Computed values

AuNi₃Sn₄ (P2/m)
functional: DFT-PBEsol
formation energy: -0.29 eV per atom

Eu4Cl5F3 (P-43m)
functional: DFT-PBEsol
formation energy: -2.79 eV per atom

HfPtBi (I4mm)
functional: SevenNet-0 (machine-learned potential)
formation energy: -0.55 eV per atom

PtGeSb₂Te₅ (P3m1)
functional: DFT-r2SCAN
remark: doubtful: it includes the strain energy of another functional's geometry
formation energy: -0.08 eV per atom

ilmenite sodium niobate
functional: DFT-PBEsol
remark: doubtful: it includes the strain energy of another functional's geometry
formation energy: -2.55 eV per atom
experiment: NaNbO3 (Pbcm): formation enthalpy = -1315.9 kJ/mol (298 K)

Sc₄AlInN₆ (C2)
functional: PET-OMat-S (machine-learned potential)
formation energy: -1.41 eV per atom

GeSiO₄ (C222₁)
functional: DFT-PBE
formation energy: -2.12 eV per atom

Ni₂PI (Cm)
functional: DFT (LDA)
remark: doubtful: it includes the strain energy of another functional's geometry
formation energy: -0.28 eV per atom

Ta₃NbO₁₀ (Cm)
functional: DFT-r2SCAN
formation energy: -3.02 eV per atom

Ta₅Sb₂As₂ (C2/m)
functional: DFT-PBEsol
formation energy: -0.40 eV per atom

MoRuN₂ (P6₃/mmc)
functional: PET-OMAD-S (machine-learned potential)
formation energy: -0.13 eV per atom

antifluorite lithium selenide
functional: DFT-r2SCAN
formation energy: -1.43 eV per atom
experiment: formation enthalpy = -419.2 kJ/mol (298.15 K)